* orthorhombic LiCu$_2$MgAlTe$_4$ (space group Pnma): r²SCAN density 4.97 g/cm3, energy above the lowest-energy combination of other phases 47 meV per atom, cohesive energy (E$_{coh}$) 3.23 eV/atom
* tetragonal K$_3$Nb$_2$O$_6$F (space group I4/mmm): r²SCAN modulus of rigidity (G) 49 GPa, Young's modulus of elasticity 125 GPa
* trigonal magnesium mercury titanium oxide Mg$_8$Hg$_4$Ti$_8$O$_{11}$ (space group P$\bar{3}$m1): r²SCAN (remark: the magnetic order is undecided) total magnetic moment per atom 0.0 Bohr magnetons per atom
* monoclinic sodium magnesium hafnium telluride Na$_2$MgHfTe$_4$ (space group P2/m): r²SCAN ε$_{elec}$ from r2SCAN 8.57
* Na3AuO2 (space group Ibam): r²SCAN density 5.70 g/cm3, energy above the lowest-energy combination of other phases -43 meV per atom, cohesive energy (E$_{coh}$) 3.26 eV/atom
* hexagonal Co2Ge (space group P63/mmc): r²SCAN E$_f$ 0.1 eV/atom
* cubic RuSbI (space group P2$_1$3): r2SCAN+rVV10 computed band gap 0.5 eV
* orthorhombic ruthenium boride RuB$_2$ (space group Pmmn), dilute limit of Cu doping: r²SCAN enthalpy of solution of Cu substituting for Ru 1.85 eV, ΔH$_{sol}$(Cu on Ru site) at saturation 1.85 eV, relaxation volume of Cu on the Ru site -1.5 Å3, binding energy between a vacancy and substitutional copper on the ruthenium site 0.17 eV
* triclinic Gd$_8$Si$_4$O$_{19}$ (space group P1): r²SCAN K$_0$ 122 GPa
* rhombohedral (COS)(CO$_2$)$_7$ (11$\bar{2}$0) (space group R3): r2SCAN+rVV10 surface energy γ 0.1 J/m^2
* YSc3S6 (space group Ia-3): r²SCAN modulus of rigidity (G) 32 GPa, Young's modulus of elasticity 84 GPa
* monoclinic zirconium nitride Zr$_5$N$_6$ (space group C2/m), interstitial He: r²SCAN binding energy for single-He insertion -0.64 eV, relaxation volume of one He interstitial 1.7 Å3, total magnetic moment of the cell with one extra He atom relative to the pristine cell 0.00 μB
* triclinic KB$_2$C$_4$N (space group P1): r2SCAN+rVV10 total magnetic moment per atom 0.0 Bohr magnetons per atom
* monoclinic K$_3$HgInTeS$_3$ (space group P2$_1$/c): r²SCAN average volume per atom 31 Å3/atom
* cubic Ti$_6$PdZn intermetallic (space group F4$_1$32): r2SCAN+rVV10 K$_0$ 128 GPa
* trigonal thallium scandium indium selenide Tl$_3$ScIn$_2$Se$_6$ (space group P$\bar{3}$m1): r2SCAN+rVV10 E$_f$ -0.9 eV/atom